When the ligand transfer F* + Ga(CH3)3 → CH3* + GaF(CH3)2, which hands CH3 to a top Si atom (originally bonded to 3 O and 1 F) on a-SiO2 with an areal fluorine density of 4.1×10¹⁴ cm⁻² (cell area 1.45 nm²) is calculated with r²SCAN+rVV10 (remark: one patch of a glass that a learned potential made; the surface is metastable, as it has a lower form), the Bader charge of the reacting Si at the TS is 3.31 e, the Bader charge of the reacting F at the TS is -0.86 e, the Bader charge of the reacting Ga at the TS is 1.45 e and the Bader charge of the reacting C at the TS is -0.69 e.